Calculated properties

DFT-LDA gives Si_{As} (site 3 of 3) in In2PAs (P3m1) (8.33% Si doping) (remark: doubtful: the moment doesn't fit the electron count, so bands are partly filled on this k-mesh) a theoretical gap between filled and empty levels of 0.000 eV.

PBEsol0 predicts that neutral v_{Ge} in beta-germanium nitride (28 atoms/cell) has a theoretical gap between filled and empty levels of 1.988 eV, a net spin moment of the cell of 4 μB and a largest spin moment on one atom of 0.669 μB.

DFT-LDA gives neutral v_{O} (next to 3 Mo) in WMoO4 (P-6m2) (24 atoms/cell) a theoretical gap between filled and empty levels of 0.079 eV.

DFT (PBE) gives neutral v_{N} in scandium nitride (I4/mmm) (biaxially strained by -3% in the (001) plane, cell of 32 atoms) a theoretical gap between filled and empty levels of 0.000 eV.

WC gives Si_{In} (site 2 of 4) in InGaN2 (P3m1) (25% Si doping) a theoretical gap between filled and empty levels of 0.000 eV.

r2SCAN0 gives Cu_{Mg} in MgZnO2 (P3m1) (1 out of 9) a theoretical gap between filled and empty levels of 4.439 eV, a net spin moment of the cell of 1 μB and a largest spin moment on one atom of 0.825 μB.

DFT (PBE) gives Ga_{W} in WMoS2Se2 (P-6m2) (1 out of 4) a theoretical gap between filled and empty levels of 0.000 eV.

HSE06@PBE predicts that K_{Ag} in silver tetrafluoroaurate (Fmmm) (1 out of 4) has a theoretical gap between filled and empty levels of 3.210 eV.

DFT (PBEsol) gives Ti_{Sc} (site 1 of 2) in YSc4N5 (Immm) (25% Ti doping) a theoretical gap between filled and empty levels of 0.000 eV.

hybrid DFT (HSE06) gives Bi3Te2S (P-3m1) (remark: doubtful: the step to a band edge, which was taken from another method's bands, may not hold here) a theoretical gap between filled and empty levels of 0.082 eV.

DFT-LDA gives In_{Sn} in SnMoS4 (P-6m2) (1 out of 4) a theoretical gap between filled and empty levels of 0.000 eV.

hybrid DFT (HSE06) gives a neutral Sb vacancy (site 1 of 2) in Al6PAs3Sb2 (Pmm2) (24-atom cell) (remark: doubtful: the moment doesn't fit the electron count, so bands are partly filled on this k-mesh) a theoretical gap between filled and empty levels of 0.000 eV, a net spin moment of the cell of 0.750 μB and a largest spin moment on one atom of 0.041 μB.